Calculated properties

| compound | symmetry | system | theory | remark | result |
|---|---|---|---|---|---|
| MnBeTe2 | Cm, No. 8 | - | DFT-HSE06 | not the ground state | mean nearest-neighbour (NN) distance of beryllium for a coordination number of 4 2.473 Å; mean nearest-neighbour (NN) distance of manganese for a coordination number of 4 2.750 Å |
| Ni2Zr2Ge3 | P21/m, No. 11 | Mn at the Ni position, 1 out of 8 | DFT (LDA) | doubtful: it includes the strain energy of another functional's geometry | substitution energy E_sub 0.71 eV |